Simulation summary

| Crystal | Space group | Method | Formation energy [eV per atom] |
|---|---|---|---|
| InGa<sub>5</sub>Te<sub>6</sub> | No. 8 | r2SCAN+D3(BJ) | -0.4 |